Calculated properties

With DFT-r2SCAN, we obtain for Ta₄Zr (I4/m, #87) a bulk modulus B_0 of 167 GPa.
With DFT-r2SCAN, we obtain for Al₂Mo (Cmcm, #63) a plasma frequency ω_p of 1.89 eV, an rms electron group velocity at E_F of 2.66 ×10⁵ m/s, a product of resistivity and mean free path of 39.9 ×10⁻¹⁶ Ω m², a minimum plasma energy ħω_p of 1.69 eV, a maximum plasma frequency of 2.05 eV and a resistivity scaling figure of merit ρλ for the best axis of 36.9 ×10⁻¹⁶ Ω m².
Calculations on C₁₂H₂₄Br₂CaN₆O₇ (C2, #5) with r²SCAN+rVV10 yield a shear elastic modulus of 6.3 GPa, an E of 17.0 GPa, a lateral contraction ratio ν of 0.34, a crystallographic density D_x of 1.82 g/cc, a modulus of hydrostatic compression of 16.9 GPa and a universal anisotropy index A^U of 1.3.
Calculations on FrPH2 (Pmmn) with r²SCAN+rVV10 yield an energy offset between the first and second valence bands of 0.00 eV.
With r²SCAN+U, we obtain for Bi2V3(PO4)6 (P1) an average electron effective mass of 36.00 m0.
With r²SCAN + spin-orbit coupling, we obtain for Cd₅B₃O₉Cl (Cm, #8) a valence-band spin splitting Δ_v of 4 meV and a spin splitting Δ_CB of 0.00 meV.
With DFT-r2SCAN, we obtain for SbO2 (Pna21) a bulk-to-shear modulus ratio of 1.47, a longitudinal speed of sound of 5.58 km s⁻¹, a transverse speed of sound of 3.34 km s⁻¹, an average acoustic velocity of 3.69 km s⁻¹, a Θ_D of 467 K and a lower limit of lattice thermal conductivity of 1.2 W m⁻¹ K⁻¹.
With DFT-r2SCAN, we obtain for Zn₅Ag₆Sc (Cmmm, #65) an E_form of -0.1 eV atom⁻¹.
Calculations on TlAgSnS3 (Pnma) with DFT-r2SCAN yield a 6s orbital population per Tl atom (occupied states) of 1.9, a thallium 6s band centre (filled states only, valence band top at zero) of -4.68 eV, a 6p orbital population per Tl atom (occupied states) of 1.0, a 4d orbital population per Ag atom (occupied states) of 9.8, a silver 4d band centre (filled states only, valence band top at zero) of -3.57 eV and a 5s orbital population per Sn atom (occupied states) of 1.2.
With DFT-r2SCAN, we obtain for TlNaCs₂F₆ (Fm3̄m, #225) an average electron effective mass of 0.83 m0.
With r²SCAN+U, we obtain for NpCaF₆ (Fm3̄m, #225) a first-neighbor distance r(Np–F) of 2.17 Å and a first-neighbor distance r(Ca–F) of 2.25 Å.
With DFT-r2SCAN, we obtain for Al₂Au₄Ag₃ (C2/m, #12) a mean Ag Bader volume of 17.2 Å^3, a mean Au Bader volume of 21.3 Å^3 and a mean Al Bader volume of 7.7 Å^3.